tetragonal Mn5Si2 [P4_12_12] / DFT (r2SCAN) / mean on site force constant (Mn): 151 N/m / mean on site force constant (Si): 151 N/m
benitoite-type BaSnSi3O9 / DFT (r2SCAN) (remark: signs depend on the cell's orientation) / piezoelectric strain coefficient (d22): 1.5 pC/N